crystal & case & theory & ⟨d⟩ of the stretching bonds [Å] & axial component of the bond's Cartesian interatomic force constant [eV/Å²] & proportion of the band due to the named motion [%] \\
\hline
Q³ α-cristobalite SiO₂(101) surface (4.9 SiOH nm⁻²) & band of the Si-O stretch of OH bonded to Si (mixed with the bend of OH bonded to Si; motion of the slab's own bonds; one mode per cell) at the reacting site before the step Hf-O-H* + SiH3(NiPr2) → Hf-O-SiH3* + HNiPr2 (earlier: HfCl4 binds at O-H and loses Cl as HCl, then H2O replaces the grafted group's Cl with OH, releasing HCl (three times)), 1.6 nm² surface cell & r2SCAN+rVV10 & 1.614 & 28.0 & 49 \\